Within r2SCAN with independent particles and HSE06's gap, at 589 nm, powellite (calcium molybdenum oxide) is found to have an optical birefringence at λ = 589 nm (provided ħω is below the direct bandgap) of 0.063 and a n at 589 nm (for ħω < direct E_g) of 2.07. lutetium orthotantalate (P2/c) was studied in r2SCAN with independent particles and HSE06's gap, at 589 nm, where its optical birefringence at λ = 589 nm (provided ħω is below the direct bandgap) equals 0.088 and its n at 589 nm (for ħω < direct E_g) equals 2.07. Ga8O5(BO4)(BO3)3 (Cm) was studied in r2SCAN with independent particles and HSE06's gap, at 589 nm, where its optical birefringence at λ = 589 nm (provided ħω is below the direct bandgap) equals 0.043 and its n at 589 nm (for ħω < direct E_g) equals 1.70. ZnBeTe2 (P-4m2) was studied in r2SCAN with independent particles and HSE06's gap, at 589 nm, where its optical birefringence at λ = 589 nm (provided ħω is below the direct bandgap) equals 0.029 and its n at 589 nm (for ħω < direct E_g) equals 2.89. Within r2SCAN with independent particles and HSE06's gap, at 589 nm, LN-type zinc tin trioxide is found to have an optical birefringence at λ = 589 nm (provided ħω is below the direct bandgap) of 0.034 and a n at 589 nm (for ħω < direct E_g) of 2.02. MgCd4Te5 (I-4) was studied in r2SCAN with independent particles and G0W0's gap, at 589 nm, where its optical birefringence at λ = 589 nm (provided ħω is below the direct bandgap) equals 0.001 and its n at 589 nm (for ħω < direct E_g) equals 2.78. BaTa2V2O11 (R-3m) was studied in r2SCAN with independent particles and HSE06's gap, at 589 nm, where its optical birefringence at λ = 589 nm (provided ħω is below the direct bandgap) equals 0.011 and its n at 589 nm (for ħω < direct E_g) equals 2.06. Sr2Cu(PO4)2 (C2/m) was studied in r2SCAN+U with independent particles and r2SCAN+U's gap, at 589 nm, where its optical birefringence at λ = 589 nm (provided ħω is below the direct bandgap) equals 0.168 and its n at 589 nm (for ħω < direct E_g) equals 1.78. Within r2SCAN with independent particles and HSE06's gap, at 589 nm, PaTaO5 (Pbcm) is found to have an optical birefringence at λ = 589 nm (provided ħω is below the direct bandgap) of 0.112 and a n at 589 nm (for ħω < direct E_g) of 2.13. inverse spinel diiron nickel tetraoxide (Imma) was studied in r2SCAN+U with independent particles and r2SCAN+U's gap, at 589 nm, where its optical birefringence at λ = 589 nm (provided ħω is below the direct bandgap) equals 0.149 and its n at 589 nm (for ħω < direct E_g) equals 2.62. Within r2SCAN with independent particles and HSE06's gap, at 589 nm, Mg2OsH6 (Fm-3m) is found to have an optical birefringence at λ = 589 nm (provided ħω is below the direct bandgap) of 0.000 and a n at 589 nm (for ħω < direct E_g) of 2.23. Within r2SCAN with independent particles and HSE06's gap, at 589 nm, Ga8GeO14 (Pmc2_1) is found to have an optical birefringence at λ = 589 nm (provided ħω is below the direct bandgap) of 0.022 and a n at 589 nm (for ħω < direct E_g) of 1.78. Within r2SCAN with independent particles and HSE06's gap, at 589 nm, dicalcium stannate (Pbam) is found to have an optical birefringence at λ = 589 nm (provided ħω is below the direct bandgap) of 0.036 and a n at 589 nm (for ħω < direct E_g) of 1.89. α-divanadium pentoxide was studied in r2SCAN+U with independent particles and r2SCAN+U's gap, at 589 nm, where its optical birefringence at λ = 589 nm (provided ħω is below the direct bandgap) equals 0.207 and its n at 589 nm (for ħω < direct E_g) equals 2.62. BaGe2O5 (Pbam) was studied in r2SCAN with independent particles and HSE06's gap, at 589 nm, where its optical birefringence at λ = 589 nm (provided ħω is below the direct bandgap) equals 0.073 and its n at 589 nm (for ħω < direct E_g) equals 1.96. Within r2SCAN with independent particles and HSE06's gap, at 589 nm, Bi4O7 (P-1) is found to have an optical birefringence at λ = 589 nm (provided ħω is below the direct bandgap) of 0.132 and a n at 589 nm (for ħω < direct E_g) of 2.50.